Calculated properties

formula, space group, method, electronic density of states at the Fermi level N(EF) [per eV per atom]
Fe8RhS8, Fmmm, DFT-r2SCAN, 0.27
MnCoPtZn, F-43m, DFT-r2SCAN, 0.31
La3Mg2Bi6, C2/m, r²SCAN+rVV10, 0.13
tetragonal ScNb₂Pt₉ intermetallic, #123, DFT-r2SCAN, 0.63